Computed values

Task: estimate the optB88-vdW//rev-vdW-DF2 result for Rh(211) with adsorbed BH₃ (remark: the same calculation in rev-vdW-DF2 missed its lab check on binding energies).
Answer: harmonic ΔG_ads at 200 °C, 10 Pa -1.36 eV, harmonic ΔG_ads at 300 °C, 10 Pa -1.11 eV and harmonic ΔG_ads at 400 °C, 10 Pa -0.87 eV

Q: What does rev-vdW-DF2 give for MoF₅ on Si-terminated Mo₃Si(110) (remark: this method missed its lab check on binding energies; some starts fell apart, so it may be short-lived)?
A: The harmonic ΔG_ads at 200 °C, 10 Pa is -1.36 eV, the harmonic ΔG_ads at 300 °C, 10 Pa is -1.05 eV and the harmonic ΔG_ads at 400 °C, 10 Pa is -0.75 eV.

Task: estimate the r²SCAN+rVV10//rev-vdW-DF2 result for AlF3 adsorbed on Al-terminated Al3Ta(110) (remark: the same calculation in rev-vdW-DF2 missed its lab check on binding energies).
Answer: harmonic ΔG_ads at 200 °C, 10 Pa -1.41 eV, harmonic ΔG_ads at 300 °C, 10 Pa -1.16 eV and harmonic ΔG_ads at 400 °C, 10 Pa -0.91 eV

Q: What does optB88-vdW//rev-vdW-DF2 give for tmeda adsorbed on Co/Si-terminated CoSi(100) (tmeda: tetramethylethylenediamine) (remark: the same calculation in rev-vdW-DF2 missed its lab check on binding energies)?
A: The harmonic ΔG_ads at 200 °C, 10 Pa is -0.51 eV, the harmonic ΔG_ads at 300 °C, 10 Pa is -0.19 eV and the harmonic ΔG_ads at 400 °C, 10 Pa is 0.12 eV.

Q: What does rev-vdW-DF2 give for Al(CH₃)BrCl on the Al/Sc-terminated (111) surface of Al₃Sc (remark: this method missed its lab check on binding energies; some starts fell apart, so it may be short-lived)?
A: The harmonic ΔG_ads at 200 °C, 10 Pa is -0.54 eV, the harmonic ΔG_ads at 300 °C, 10 Pa is -0.27 eV and the harmonic ΔG_ads at 400 °C, 10 Pa is -0.02 eV.

Task: estimate the r²SCAN+rVV10//rev-vdW-DF2 result for Al(CH3)3 adsorbed on Mo(110) (remark: the same calculation in rev-vdW-DF2 missed its lab check on binding energies; some starts fell apart, so it may be short-lived).
Answer: harmonic ΔG_ads at 200 °C, 10 Pa -0.73 eV, harmonic ΔG_ads at 300 °C, 10 Pa -0.42 eV and harmonic ΔG_ads at 400 °C, 10 Pa -0.12 eV

Task: estimate the RPBE//rev-vdW-DF2 result for MoOI2 adsorbed on Si-terminated tetragonal MoSi2(112) (remark: the same calculation in rev-vdW-DF2 missed its lab check on binding energies; some starts fell apart, so it may be short-lived).
Answer: harmonic ΔG_ads at 200 °C, 10 Pa -1.40 eV, harmonic ΔG_ads at 300 °C, 10 Pa -1.08 eV and harmonic ΔG_ads at 400 °C, 10 Pa -0.77 eV

Q: What does optB88-vdW//rev-vdW-DF2 give for CO2 adsorbed on Ru(10-15) (remark: the same calculation in rev-vdW-DF2 missed its lab check on binding energies)?
A: The harmonic ΔG_ads at 200 °C, 10 Pa is 0.03 eV, the harmonic ΔG_ads at 300 °C, 10 Pa is 0.28 eV and the harmonic ΔG_ads at 400 °C, 10 Pa is 0.52 eV.

Q: What does rev-vdW-DF2 give for AlH(CH₃)F on Al-terminated RuAl(100) (remark: this method missed its lab check on binding energies)?
A: The harmonic ΔG_ads at 200 °C, 10 Pa is -0.93 eV, the harmonic ΔG_ads at 300 °C, 10 Pa is -0.65 eV and the harmonic ΔG_ads at 400 °C, 10 Pa is -0.37 eV.

Q: What does rev-vdW-DF2 give for CH₃NCH₂ on the Al-terminated (001) surface of θ-phase CuAl₂ (remark: this method missed its lab check on binding energies)?
A: The harmonic ΔG_ads at 200 °C, 10 Pa is -1.01 eV, the harmonic ΔG_ads at 300 °C, 10 Pa is -0.73 eV and the harmonic ΔG_ads at 400 °C, 10 Pa is -0.46 eV.

Task: estimate the rev-vdW-DF2 result for CH₃CHCH₂(ads) on nitrogen-terminated ε-TaN(101̄1) (remark: this method missed its lab check on binding energies).
Answer: harmonic ΔG_ads at 200 °C, 10 Pa -0.74 eV, harmonic ΔG_ads at 300 °C, 10 Pa -0.45 eV and harmonic ΔG_ads at 400 °C, 10 Pa -0.18 eV

Q: What does optB88-vdW//rev-vdW-DF2 give for W(110) with adsorbed SiO (remark: the same calculation in rev-vdW-DF2 missed its lab check on binding energies)?
A: The harmonic ΔG_ads at 200 °C, 10 Pa is -2.08 eV, the harmonic ΔG_ads at 300 °C, 10 Pa is -1.83 eV and the harmonic ΔG_ads at 400 °C, 10 Pa is -1.58 eV.

Task: estimate the RPBE//rev-vdW-DF2 result for adsorbed SiClI₃ on the silicon-terminated (210) surface of HfSi (indexed with b < c < a) (remark: the same calculation in rev-vdW-DF2 missed its lab check on binding energies; an adsorbate has partly split; a pose with a barely broken bond is lower; some starts fell apart, so it may be short-lived).
Answer: harmonic ΔG_ads at 200 °C, 10 Pa 0.28 eV, harmonic ΔG_ads at 300 °C, 10 Pa 0.54 eV and harmonic ΔG_ads at 400 °C, 10 Pa 0.80 eV

Q: What does r²SCAN+rVV10//rev-vdW-DF2 give for SiH₃OC(CH₃)(CHC(CH₃)(O))* on Si-terminated NiSi₂(111) (remark: the same calculation in rev-vdW-DF2 missed its lab check on binding energies; a lower, chelated state may have been missed)?
A: The harmonic ΔG_ads at 200 °C, 10 Pa is -0.50 eV, the harmonic ΔG_ads at 300 °C, 10 Pa is -0.19 eV and the harmonic ΔG_ads at 400 °C, 10 Pa is 0.11 eV.

Task: estimate the optB88-vdW//rev-vdW-DF2 result for SiCl₂I₂ on Si-terminated TaSi₂(101̄2) (remark: the same calculation in rev-vdW-DF2 missed its lab check on binding energies).
Answer: harmonic ΔG_ads at 200 °C, 10 Pa 0.67 eV, harmonic ΔG_ads at 300 °C, 10 Pa 0.94 eV and harmonic ΔG_ads at 400 °C, 10 Pa 1.19 eV

Q: What does optB88-vdW//rev-vdW-DF2 give for adsorbed C₂H₄ on the silicon-terminated (210) surface of TiSi (indexed with b < c < a) (remark: the same calculation in rev-vdW-DF2 missed its lab check on binding energies)?
A: The harmonic ΔG_ads at 200 °C, 10 Pa is 0.47 eV, the harmonic ΔG_ads at 300 °C, 10 Pa is 0.72 eV and the harmonic ΔG_ads at 400 °C, 10 Pa is 0.97 eV.